Calculated properties

In the lab, unstrained CuAsS (lautite, Pna21) shows a density of 4.9 g/cm³. Within r2SCAN meta-GGA, CuAsS (P-3m1) (-2.4% (10-10) biaxial strain) is found to have a c lattice constant of 9.200 Å, a theoretical density of 5.022 g/cm3, an average nearest-neighbour interatomic distance of 2.239 Å, a shortest S–neighbor distance in the first coordination shell of 2.147 Å, a maximum first-shell bond length around sulfur of 2.255 Å and a strain perpendicular to the (10-10) plane of 2.700 %. Au2Pd (I4/mmm) was studied in DFT (PBEsol) (remark: doubtful), where its c lattice constant equals 8.592 Å. Nb5Mo3 (P4/mmm) (-1% biaxial strain in the (100) plane) was studied in r2SCAN meta-GGA, where its c lattice constant equals 12.88 Å, its theoretical density equals 9.314 g/cm3, its average nearest-neighbour interatomic distance equals 2.763 Å, its shortest Mo–neighbor distance in the first coordination shell equals 2.753 Å, its maximum first-shell bond length around molybdenum equals 2.791 Å and its strain perpendicular to the (100) plane equals 0.708 %. MgNb2O2F8 (C2/m) was studied in r2SCAN+D3(BJ) (remark: doubtful: two programs disagree under rVV10), where its c lattice constant equals 7.744 Å.